Computed values

Formula & Space group & System & Theory & Result \\
\hline
Hf2TiNiSi4 & Pm & - & r²SCAN+rVV10 & volume 15.1 Å³/atom \\
Bi2RuFeO6 & R3 & -1% biaxial strain in the (0001) plane & DFT-PBE & calculated band gap 0.00 eV \\
ordered Mg0.5Cd0.5S & R3m & -1% biaxial strain in the (0001) plane & DFT-PBEsol & mean electron effective mass 0.19 m_e \\
CaCuGaP2 & I-4m2 & - & WC & volume 17.8 Å³/atom \\